Computed values

Crystal, Symmetry, Case, measured, Theory, Remark, Result
Ge2SiC, P-4m2, under an applied pressure of 12 GPa, -, SOGGA11, -, computed electronic band gap 0.00 eV
LaYSe2, P4/mmm, -, -, PET-OMAD-S (machine-learned potential), -, modulus of rigidity (Hill average) 22.83 GPa; Young's modulus (Voigt–Reuss–Hill average) 62.43 GPa; maximum zone-centre vibrational frequency of the computational cell 205.0 cm⁻¹; energy relative to the composition-weighted average of LaSe and YSe in their Fm-3m forms 31.26 meV per atom; ν_VRH 0.367
Rb4Li2BiSb, Amm2, -, -, r2SCAN, -, softest optical mode frequency at q = 0 (negative if unstable) 42.50 cm⁻¹
Ag2ZnSiSSe3, Cm, -0.8% isotropic strain within the (100) plane, -, LDA, -, computed electronic band gap 0.45 eV
CaNiSn2Ge, I4mm, -, -, HISS, -, average volume per atom 21.4 Å^3/atom
SrTiSi2O7, Cmcm, +0.75% uniaxial strain along [001], -, PBEsol, -, average volume per atom 12.5 Å^3/atom
TlInS2, R3m, -, -, PBEsol, without LO-TO splitting, highest optical phonon frequency at Γ 267 cm⁻¹
rutile GeO2, -, -, band gap = 4.6 eV (rutile), TPSSh, -, computed lowest direct band-gap energy E_dir 3.029 eV
Fr6O2IBr, P-6m2, -, -, PET-MAD-S 1.6+D3(BJ) (machine-learned potential), -, compression modulus 10 GPa
Sc3InAl2N6, P3m1, -, -, PBEsol, -, single-crystal elastic constant C13 96.19 GPa; single-crystal elastic constant C33 470.5 GPa; single-crystal elastic constant C44 133.7 GPa; ν_VRH 0.229; longitudinal wave speed cL in a polycrystal 8.946 km s⁻¹; polycrystalline transverse sound velocity 5.304 km s⁻¹
CaNi2Si, R-3m, -, -, PET-OMat-S (machine-learned potential), -, compression modulus 79 GPa
CsGeAs, P3m1, -, -, SCAN+rVV10, doubtful: the gap is so narrow that the bands may be inverted, CBM effective mass 0.16 m₀
CaP2N4, Cc, -, -, r2SCAN, -, a 6.896 Å; lattice parameter b 11.50 Å; unit-cell edge length c 5.325 Å; mass density 3.219 g/cc; average distance from each atom to its closest neighbor 1.729 Å; conventional-cell β 129.5 °
InGa5PSb5, P3m1, using the InGa5PAs5 cell parameters, -, r2SCAN, -, computed electronic band gap 0.00 eV
MoAlSi, Fdd2, -, -, HSE06, -, formation energy from the elements -0.43 eV atom⁻¹
In2S3, C2/m, -, -, HSE06, -, average nearest-neighbor distance at the 6-coordinate In site 2.644 Å